Simulation summary

r²SCAN+rVV10 predicts that the band of the antisymmetric Si-O stretch of O bonded to two Si (the higher in wavenumber of 2 such; one mode per cell) at the reacting site after the step O-H* + O-SiH3* → (O)2SiH2* + H2 (earlier: SiH3(NiPr2) binds at O-H and loses NiPr2 as HNiPr2) on amorphous SiO2 surface carrying 4.1 × 10¹⁴ OH/cm² (cell area 1.5 nm²) (remark: such values missed their lab check in r2SCAN+rVV10; one small patch, and a learned potential made the glass; the product may have lower forms) has a harmonic normal-mode frequency of 1092 cm⁻¹ and a harmonic band position after H → D exchange of 1087 cm⁻¹.

rev-vdW-DF2 predicts that the band of the scissor of NH2 bonded to Si (one mode per cell) at the reacting site before the step N-HfCl3* + NH3 → N-HfCl2(NH2)* + HCl (earlier: HfCl4 binds at N-H and loses Cl as HCl) on β-Si3N4(0001) with 6.0 NH2/nm² and 6.0 NH/nm² (cell area 1.5 nm²) (remark: such values missed their lab check in r2SCAN+rVV10) has a harmonic normal-mode frequency of 1510 cm⁻¹.

r²SCAN+rVV10 predicts that the band of the scissor of BH2 bonded to Si (one mode per cell) at the reacting site after the step BH3(g) → BH2* + H* (at two bonded surface atoms (bare Si and bare Si)) on otherwise H-terminated Si(110) (cell area 1.3 nm²) (remark: the product may have lower forms) has a harmonic normal-mode frequency of 1128 cm⁻¹ and a harmonic band position after H → D exchange of 863 cm⁻¹.

HSE06 at r²SCAN's lattice gives the N–N complex (N_O–N_O) in monoclinic HfO2 (charge +1, at a 3-fold site of O, C1 symmetry, local vibrational mode: the only one, mainly a stretch of N-N) (remark: its lab check passed, but had no case like this) a mode frequency (harmonic) of 1167 cm⁻¹.

HSE06 at r²SCAN's lattice gives the H–O complex (H_i–O_i) in sapphire (Al2O3) (charge +1, C1 symmetry, local vibrational mode: the 2nd highest of 4, a bend or wag of H across its bond to O) a harmonic wavenumber for a supercell of 80 lattice sites with single-k-point sampling of 1595 cm⁻¹.